First-principles data

formula	case	method	remark	shortest nonbonded distance from C of the adsorbed species to H of the substrate surface [Å]	largest change in Co-C bond length on adsorption [Å]	largest C-C bond length change upon adsorption [Å]
CoCp2 adsorbed on GaN(0001), with NH2 on three in four of the top Ga atoms and NH3 on the rest	intact molecule, surface coverage 0.95 nm^-2	r2SCAN+rVV10	the slab has an unscreened polarization field	2.58	-0.051	0.027